formula & symmetry & case & functional & volume per atom [Å³/atom] \\
\hline
BaCaTi$_2$O$_6$ & I-42m & +2.4% isotropic strain within the (100) plane & PBEsol & 12.2 \\